First-principles data

Within LAK on r²SCAN geometries, an O atom (bonded to 4 Zn; 2.90 Å from the defect) at an O vacancy (charge 0; the missing O was bonded to 1 In and 3 Zn; nearest metals Zn at 1.6 Å, Zn at 1.7 Å, In at 2.2 Å, Zn at 2.6 Å and Zn at 3.1 Å) in amorphous In-Zn oxide (In:Zn = 1:5) (remark: such values missed their lab check; a learned potential made the glass) is found to have an electric quadrupole coupling constant C_Q of the O-17 nucleus of -2.05 MHz.
the reactant complex of the gas-phase reaction Al(CH3CH(CH3)O)(CH3)2 + cyclo[OSiH2OSiH2] → Al(OSiH2OSiH2OCH(CH3)2)(CH3)2 (singlet; second reactant: a molecular model of a siloxane ring of two Si; surface modeled: silica) was studied in ωB97X-D3(BJ), where its d(Al–O) for the bond broken by the reaction equals 1.87 Å, its Al-O MBO (bond broken on reaction) equals 0.56, its d(Si–O) for the bond broken by the reaction equals 1.68 Å, its Si-O MBO (bond broken on reaction) equals 1.09, its Al–O distance (bond formed in the reaction) equals 3.58 Å and its Mayer bond order of the Al–O bond formed in the reaction equals 0.02.
Within scalar-relativistic MP2, the Rh–Ag pair (neutral atoms, isolated) (lowest electronic state found, spin-unrestricted) (remark: unlike r2SCAN's) is found to have a difference between the numbers of majority- and minority-spin electrons at 1.2 Å of 0.00.
the gas-phase reaction Al(iPr-amd)3 → Al(iPr-amd)2 + iPr-amd (iPr-amd: N,N'-diisopropylacetamidinato) was studied in a collision-limit estimate on r²SCAN-D4//PBE0-D3(BJ) (remark: not checked against measurements), where its upper limit of log10 k∞ (k∞ in s⁻¹) at 200 °C equals -25.4, its upper limit of log10 k∞ (k∞ in s⁻¹) at 300 °C equals -16.9 and its upper limit of log10 k∞ (k∞ in s⁻¹) at 400 °C equals -11.0.
Within HSE, an O-on-F substitution in α-calcium difluoride (in its lowest form at each charge) (remark: the supercell may bias an open shell's anisotropy; not checked against measurements) is found to have a hydrostatic strain-induced shift in formation energy for charge state q = 0 at ΔV/V = -1.5% of 18 meV, a hydrostatic strain-induced shift in formation energy for charge state q = 0 at ΔV/V = +1.5% of -18 meV, a change in defect formation energy at -2% biaxial strain in the (001) plane, most favorable orientation, charge state 0 of -8 meV, a change in defect formation energy at +2% biaxial strain in the (001) plane, most favorable orientation, charge state 0 of -119 meV, a change in defect formation energy at -1% strain under uniaxial stress along [110] for charge state 0, most favorable orientation of -1 meV and a change in defect formation energy at +1% strain under uniaxial stress along [110] for charge state 0, most favorable orientation of -16 meV.
Within rev-vdW-DF2//r²SCAN+rVV10, the reaction Mo(C6H6)2 → Mo(C6H6)* + C6H6 at a full inhibitor layer of bis(dimethylamino)dimethylsilane (bound by SiMe2(NMe2)2 + H* → SiC4H12N* + C2H7N; 1.8 per nm²), less one molecule per cell, on amorphous Al$_{2}$O$_{3}$ with 7.2×10¹⁴ OH/cm² (1.11 nm² cell) (remark: not checked against measurements; a structure isn't fully relaxed; one patch of a glass that a learned potential made; the slab has a lower form) is found to have a reaction energy from the separated reactants to the separated products of 1.79 eV.
ZnO with the flat-layer hexagonal structure, held unbuckled (clamped to the wurtzite phase's (0001) plane at +1% biaxial strain) was studied in r²SCAN+rVV10, where its average Bader charge of Zn equals 1.31 e and its average Bader charge of O equals -1.31 e.
dissociative ionization of gas-phase PI$_{3}$ by electron impact to give PI$_{2}$⁺ + I + 2e⁻ was studied in CCSD(T)//ωB97X-D3(BJ) (remark: not checked against measurements), where its thermochemical threshold E$_{th}$(0 K) equals 9.85 eV.
CH$_{3}$CH$_{2}$CHC adsorbed on the silicon-terminated (021) face of the C49 polymorph of TiSi$_{2}$ (a axis shortest, b axis longest) was studied in RPBE//rev-vdW-DF2 (remark: the same calculation in rev-vdW-DF2 missed its lab check), where its formation energy relative to CH$_{4}$(g) and H$_{2}$(g) equals 4.34 eV.
Within r²SCAN+rVV10 on rescaled PBEsol geometries, B-steps, running along a close-packed direction with triangular microfacets, on the (111) surface of cobalt disilicide (CoSi$_{2}$) (fluorite structure, unreconstructed, terrace ending in a whole Si-Co-Si layer, one layer high, from the vicinal (331) surface with terraces 7.6 Å wide, third lowest-energy edge termination in PBEsol at midway chemical potentials, whose least coordinated atom is Co with 4 neighbours, with 1 fewer Si atom per period than the crystal and its terraces would have) (remark: this method missed its lab check; run without spin, though a magnetic state lies lower) is found to have a step formation energy per period at chemical potentials midway between the elemental limits of 1645 meV, a step energy per unit length at chemical potentials midway between the pure-element limits of 438.4 meV/Å, a step formation energy per period in the Co-rich limit (μ_Co of pure Co) of 1321 meV and a step formation energy per period in the Si-rich limit (μ_Si of pure Si) of 1969 meV.
A pair made of a substitutional Ge impurity and a Si interstitial in diamond cubic elemental silicon (charge -1, spin 1/2, about Cs symmetry, nucleus: Si with 3 Si at 2.29 to 2.47 Å and 1 Ge at 2.50 Å, part of the defect, 2.5 Å from the atom with the most spin) was studied in DD-PBE0 on HSE06 geometries (remark: probably depends on the cell's size; sensitive to the k-mesh), where its atomic spin population (Voronoi partitioning) equals 0.107 electrons.
hydrolytic cleavage of the germanium–silicon bond of the SiGe model compound GeH$_{2}$(SiH$_{3}$)-SiH$_{3}$ facilitated by aqueous HF (3 further explicit waters, etchant at 1 mol/L, direct path with no adduct) was studied in r²SCAN-D4/SMD//B3LYP-D4 (remark: this method missed its lab check; the change with temperature is unreliable; ωB97M-V's barriers for Ge and SiGe are far above those from measured etch rates), where its log10 of the reaction rate per bond in 1/s from the Eyring equation at 80 °C with 1 M etchant equals -14.7.
a regular Si-O bond near the interface of SiO2 on the polar faces of GaN (1.3 Å into the amorphous SiO2 from interface 1, the Ga face, (0001), of GaN against SiO2, total charge 0, reaction: Si-O + H2O → Si-OH + H-O) was studied in HSE (remark: one path at one site in one model; an end point may not be fully relaxed; the path dips below its end; the products have a lower arrangement; not checked against measurements), where its formation energy of the final state from the neutral site and gas-phase H$_{2}$O equals -0.98 eV.
gaseous Ti(NH2)2(NMe2) (name: diamido(dimethylamido)titanium) was studied in ωB97M-V//ωB97X-D3(BJ), where its Ti 3d weight in the hole orbital created by vertical ionization equals 78 %, its Ti 4s weight in the hole orbital created by vertical ionization equals 16 % and its RMS radius of the vertically ionized orbital equals 1.2 Å.
Within r²SCAN+rVV10, Nb-doped 180° (010) domain wall (Nb on the Zr site) in the polar orthorhombic Pca2_1 phase of ZrO$_{2}$ (with the tetragonal pattern reversed and the polar layers in register, which is locally Pbca, charge +1, defect at (0, 0, 0) of the non-polar parent's cell, one defect per 54 Å² of wall, wall moving with oxygen crossing the cation plane) (remark: not checked against measurements) is found to have an intrinsic domain-wall motion barrier (no defect) for the same wall area of 0.656 eV.
Within optB88-vdW//rev-vdW-DF2, HCN adsorbed on the Ru (10-11) facet (remark: the same calculation in rev-vdW-DF2 missed its lab check) is found to have an energy of adsorption (negative = exothermic) of -2.30 eV and a reaction energy to form it from the gases CH$_{4}$, NH$_{3}$ and H$_{2}$ of 0.80 eV.
Within transition-state theory on r²SCAN+rVV10 (no better than guessing on published processes), the initial uptake of (1,3-cyclohexadiene)(p-cymene)ruthenium after the inhibitor aniline (100 Pa; a full layer wherever it stays) on clean Ru(0001) vs. methylated amorphous SiO$_{2}$ as a proxy for SiOCH, with Si-CH$_{3}$ and OH densities of 2.8 and 1.4 nm⁻² (precursor at 10 Pa) (remark: this method missed its lab check on sticking probabilities; first steps on ideal surfaces, not a film's selectivity; one patch of a glass that a learned potential made; the limits are for a further step that takes 1 s or no time; the slab may have a lower form; this approach missed its lab check on selectivity; uptake on Ru(0001) may be too high; uptake on SiOCH is rough) is found to have a lower limit of log10 r$_{uptake}$(Ru(0001)) − log10 r$_{uptake}$(SiOCH) at 150 °C of 7.1, a lower limit of log10 r$_{uptake}$(Ru(0001)) − log10 r$_{uptake}$(SiOCH) at 250 °C of 5.8, a lower limit of log10 r$_{uptake}$(Ru(0001)) − log10 r$_{uptake}$(SiOCH) at 350 °C of 5.0, an orders of magnitude by which uptake on Ru(0001) is faster than on SiOCH at 150 °C, upper limit of 12.4, an orders of magnitude by which uptake on Ru(0001) is faster than on SiOCH at 250 °C, upper limit of 12.6 and an orders of magnitude by which uptake on Ru(0001) is faster than on SiOCH at 350 °C, upper limit of 12.8.
Within HSE, vacancy-compensated Cr-doped HfO$_{2}$ (monoclinic, P21/c) with 6.25% Cr on cation sites and 1.56% vacancies on O sites (stress-free, one quasi-random Hf30Cr2O63 cell) (remark: not checked against measurements) is found to have a mean electronic dielectric constant of 4.27.
CH$_{3}$CH(CH$_{3}$)OH adsorbed on the Rh (111) facet was studied in rev-vdW-DF2 (remark: this method missed its lab check on binding energies), where its harmonic Gibbs free energy of adsorption at 10 Pa and 200 °C equals 0.40 eV, its harmonic Gibbs free energy of adsorption at 10 Pa and 300 °C equals 0.65 eV and its harmonic Gibbs free energy of adsorption at 10 Pa and 400 °C equals 0.89 eV.
Within transition-state theory on r²SCAN+rVV10, the reaction MoOCl4 → MoCl4* + O* on clean cobalt (0001) surface (0.84 nm² cell, gas at 10 Pa) (remark: this method missed its lab check on sticking probabilities; other bonds change too; the adsorbed molecule has a nearly broken bond; the path was followed in a higher electronic state; with estimated vibrations) is found to have a log10(A / s⁻¹) for the reaction from the adsorbed state at 250 °C of 12.5 and a base-10 logarithm of the unimolecular rate constant from the adsorbed state in s⁻¹ at 250 °C of 3.7.
H$_{3}$PO$_{4}$-mediated Si–N bond cleavage in the Si(NH$_{2}$)$_{2}$F-NHSiH$_{3}$ cluster model of SiN_x in water (no further explicit waters, etchant at 1 mol/L, associative path) was studied in LC-ωPBE-D3(BJ)/SMD//B3LYP-D4 (remark: this method missed its lab check; probably overstates the barrier, as another protonated group would leave first; ωB97M-V's Si-N barriers are far below those from measured etch rates), where its ΔG‡ at 25 °C (maximum rise in G from the reactants or any prior on- or off-path minimum) equals 57.9 kJ/mol and its log10 of the reaction rate per bond in 1/s from the Eyring equation at 25 °C with 1 M etchant equals 2.6.
TiN (Fm-3m) (in shear on (110) along [1-10], other stresses relaxed) was studied in r²SCAN (remark: past the first instability in r2SCAN), where its minimum Ti–N distance at maximum stress among atoms that are neighbors in the unstrained crystal equals 1.99 Å and its longest Ti-N distance at maximum stress among pairs that are neighbours in the undeformed lattice equals 2.42 Å.
Within scalar-relativistic r²SCAN, the B–Mg pair (neutral atoms, isolated) (lowest electronic state found, classical scattering by the repulsive part of the potential, by centre-of-mass energy) (remark: not checked against measurements) is found to have a transport cross-section σ$_{tr}$ at E = 100 eV of 1.59 Å², a transport cross-section σ$_{tr}$ at E = 300 eV of 0.769 Å², a transport cross-section σ$_{tr}$ at E = 1000 eV of 0.297 Å² and a transport cross-section σ$_{tr}$ at E = 3000 eV of 0.0963 Å².
Within r²SCAN, an Ag-on-Ti substitution in anatase (titanium(IV) oxide) (remark: the spin is unsure) is found to have an Ag site-projected magnetic moment inside the PAW augmentation sphere, defect charge -1 of 0.78 μB and an Ag site-projected magnetic moment inside the PAW augmentation sphere, defect charge -2 of 0.47 μB.
Within RPBE//r²SCAN+rVV10, the reaction SiHCl3(g) → SiHCl2* + Cl* (dissociative adsorption; the two halves go to the two atoms of one dimer) at whichever two nearby dimer atoms give the lowest path (bare Ge and bare Ge) on clean Si(001)-(2×1) with its surface layer replaced by Ge (2.36 nm² cell) (remark: r2SCAN+rVV10 missed its lab check on barriers) is found to have an energy barrier measured from the adsorbed state of 0.51 eV, an E$_{TS}$ − E(separated reactants) of 0.67 eV, an energy barrier of the reverse step of 1.35 eV and an energetic span of the reaction path (largest rise from any state to a later one) of 0.67 eV.
the gas-phase dissociative electron attachment e⁻ + MoCp(NO) → Mo(NO) + Cp⁻ was studied in ωB97M-V//ωB97X-D3(BJ) (remark: not checked against measurements; a ground state's spin is unsure; spin-contaminated), where its thermochemical threshold E$_{th}$(0 K) equals 1.85 eV.
zb-Al$_{0.67}$Sc$_{0.33}$N:Ga with Ga on 16.7% of cation sites (stress-free, one quasi-random Al24Sc16Ga8N48 cell) was studied in HSE06 on r²SCAN+rVV10 geometries (remark: not checked against measurements), where its total energy difference with respect to the wurtzite phase equals 96.7 meV per formula unit.
gaseous HfI4 (name: hafnium tetraiodide) was studied in PBE0-D3(BJ)//ωB97X-D3(BJ) (remark: not checked against measurements; probably a little low, as the bonds to iodine come out too short), where its EA_vert equals 1.26 eV and its VDE (anion) equals 1.92 eV.
Within r²SCAN, an Sb atom inserted into amorphous SiO$_{2}$ (charge +2, mean over cells' lowest sites) (remark: this method missed its lab check; a learned potential made the glass) is found to have a distance from Sb to its nearest neighbor of 2.11 Å.
ZrO$_{2}$ (polar orthorhombic Pca2₁) doped with In on 6.25% of the cation sublattice and charge-balanced by vacancies on 1.56% of O sites ((111) film at 0% biaxial strain, one quasi-random Zr30In2O63 cell) was studied in r²SCAN (remark: not checked against measurements), where its average clamped static dielectric constant equals 25.4, its low-frequency dielectric constant along the growth direction at constant strain equals 25.2, its mean electronic dielectric constant equals 4.98, its ε$_{11}$^S (static, a = long axis) equals 21.3, its low-frequency dielectric constant along [010], clamped cell equals 26.8 and its clamped static relative permittivity along the polar axis c equals 28.2.
Within ωB97X-D3(BJ), the gas-phase protolysis Mo(N(CH3)2)4 + CH3OH → Mo(N(CH3)2)3(CH3O) + HN(CH3)2 is found to have a d(Mo–O) of the new bond in the first product of 1.90 Å, a Mayer bond order of the new Mo-O bond in the first product of 0.90, a Mo Hirshfeld charge (first product) of 0.67 e, a H-N distance (new bond, second product) of 1.01 Å and a second-product Mayer bond order for the newly created H–N bond of 0.98.
Within ωB97M-V without VV10//ωB97X-D3(BJ), gaseous C2H5F (name: fluoroethane) is found to have a molecular dipole moment of 1.96 D and a mean static electronic polarisability of 4.34 Å3.